- diamond (C), point defect In$_\text{C}$, charge 0, spin 1/2, about C3v symmetry, nucleus: C with 3 C at 1.49 to 1.51 Å and 1 In at 1.89 Å, 3.11 Å from the atom with the most spin, mean of 3 alike: HSE06 ¹³C hyperfine A-tensor eigenvalue closest to zero -2.75 MHz, middle principal component of the carbon-13 HFC tensor (ordered by magnitude) -3.07 MHz, ¹³C hyperfine principal value A$_{zz}$ (largest in magnitude) 13.4 MHz, core polarisation term of the ¹³C isotropic HFCC -6.00 MHz